Formula	Symmetry	Functional	r2SCAN λep at a hole doping of 0.05 h⁺/atom	r2SCAN ωln for hole doping of 0.05 per atom [meV]	Superconducting Tc from an anisotropic r2SCAN calculation at a hole concentration of 0.05 per atom [K]	r2SCAN-calculated critical temperature for superconductivity at a hole doping level of 0.05 per atom [K]
CdIn₄P₄Se	R3m	r2SCAN	0.199	13.9	0.0	0.0